Calculated properties

We ran r²SCAN+D3(BJ) on P substituting for As (6-fold site) in BaAs2O6 [C2/c] (1 in 8) and found that its substitution energy is -2.34 eV.

We ran PET-OMat-S (machine-learned potential) on Si substituting for Sn in antiperovskite Sr3SnO [Pm-3m] (1 in 7) and found that its substitution energy is 1.12 eV.